Calculations on Na2Mg2(SO4)3 (C2/c) with r²SCAN yield a formation energy of -2.07 eV/atom.

With r²SCAN+rVV10, we obtain for Cs2PuSe3 (C2/c) a formation energy of -1.52 eV/atom.